crystal; space group; system; theory; remark; result
monoclinic Zr2Hf3S4Se6; Cm; sheet, 1 layer; EV93; -; calculated Eg 0.87 eV
Nb3MoAs6; Cm; -; GGA-PBEsol; -; "density of states within about 0.4 eV of the Fermi energy 0.415 states/eV per atom; E_mix (ref. Mo2As3 and Nb2As3, both C2/m) -11.94 meV atom⁻¹"
Pt8Pd; -; (110) film, about 12 Å thick ({100} on the underlying cubic axes), with Ni for the outermost Pt; HSE12s; -; "density of states within about 0.2 eV of the Fermi energy 0.479 states/eV per atom; spin polarization ratio near the Fermi energy -45.96 %; maximum local spin moment 1.672 Bohr magnetons"
tetragonal Ag2Au4La; I4/mmm; -; r²SCAN+SOC; -; E_form -0.48 eV atom⁻¹
Rh3Ni3Cu2Al8; P4/mmm; -; GGA-PBEsol; -; density of states within about 0.4 eV of the Fermi energy 0.386 states/eV per atom
Ca4Ag2Ga; R-3m; (10-11) surface, 13.1 Å film; HSE; -; work function φ 2.65 eV
In4NP3; P3m1; (11-20) surface, 6.0 Å film; GGA-PBEsol; -; ionization potential (IP) 5.27 eV
monoclinic Li2H2Zn2C2SeO7; Pm; middle pair; GGA-PBEsol; -; energy change ΔE on forming the pair from isolated defects 0.121 eV
Cs2PoI6; Fm-3m; (111) surface, 20.3 Å film; HSE; -; ionization potential (IP) 6.46 eV
ZrNiAuAl; -; (10-10) film, about 11 Å thick, with Pd for the outermost Au; r²SCAN; -; density of states within about 0.2 eV of the Fermi energy 0.655 states/eV per atom
KAs4O6Br; P6/mmm; neutral O vacancy, 36-atom cell, from the pure elements; DFT-LDA; doubtful: it includes the strain energy of another functional's geometry; energy of formation 3.46 eV
orthorhombic ZnGePAs; I212121; B-for-Ge substitution (B_Ge), 1 in 8; r²SCAN+D3(BJ); -; substitution energy E_sub 0.97 eV
trigonal RuV2(11-20) slab; P-3m1; 10.3 Å film; r²SCAN+D3(BJ); -; calculated Eg 0.00 eV
Ca2LaBiO6; R-3; S substituting for O, 16.7% S; HSE; -; "length of lattice vector c 14.66 Å; ⟨dNN⟩ (dopant site, 4-fold coordination) 2.822 Å; change in cell volume per atom 6.763 %"
rhombohedral InZr6C(11-20) slab; R-3; 4.3 Å film; GGA-PBEsol; -; work function φ 3.44 eV
Sn2In3Au3; -; (110) film, about 10 Å thick ({110} on the underlying tetragonal axes), with Ag for the outermost In; GGA-PBEsol; -; density of states within about 0.2 eV of the Fermi energy 0.338 states/eV per atom
cubic Ni4PdW; F-43m; neutral Ni antisite on the Pd site (Ni_Pd), 24-atom cell, from the pure elements; r²SCAN; -; energy of formation 0.46 eV
Ta4Nb2C3; P3m1; neutral B interstitial, 36-atom cell; r²SCAN; -; maximum host-atom displacement 0.119 Å
trigonal GaIn7Te2Se6; P3m1; neutral Ga antisite on the Se site (Ga_Se) (site 6 of 6), 48-atom cell; r²SCAN+D3(BJ); -; "mean outward relaxation of the nearest neighbours around the defect 0.140 Å; maximum host-atom displacement 0.183 Å"
Ni3Cu3S8; R-3m; -; PBEsol+DMFT; -; "largest paramagnetic-state d-shell local moment at long times 0.151 Bohr magnetons; maximum short-time (τ = 0) d-shell moment 1.137 Bohr magnetons"
tetragonal SnIn2AgAu2; P-4m2; Ge-for-Sn substitution (Ge_Sn), 1 in 4; r²SCAN; -; substitution energy E_sub 0.45 eV
monoclinic TaTiO4(001) slab; P2/c; 7.5 Å film; HSE; doubtful; EA 3.55 eV
tetragonal La2Sb4O8BrCl; I4/mmm; -; TM; doubtful: it includes the strain energy of another functional's geometry; E_mix (ref. LaSb2O4Cl and LaSb2O4Br, both P4/mmm) 1.594 meV atom⁻¹
orthorhombic TiMg2O4; Pbam; neutral vacancy on the Ti sublattice (V_Ti), 28-atom cell, from the pure elements; optPBE-vdW; doubtful: it includes the strain energy of another functional's geometry; energy of formation 15.00 eV